With DFT (r2SCAN), we obtain for Cu2SiO3(101) surface (P212121) a surface energy of 0.7 J/m2.